fluorinated rutile SnO2(110), with 9.3 F per nm², top Sn atom (originally bonded to 5 O and 1 F) carrying 4 Cl (the surface has 4 F fewer), 1.29 nm² cell
functional: r2SCAN+rVV10
remark: a state may be metastable; sensitive to the slab's thickness
Bader charge of the Sn atom: 2.18 e
total Bader charge of the ligands: -2.02 e
outward displacement of the Sn atom: 2.47 Å
length of the Sn atom's shortest bond to the surface: 2.03 Å
number of the Sn atom's remaining bonds to the surface: 1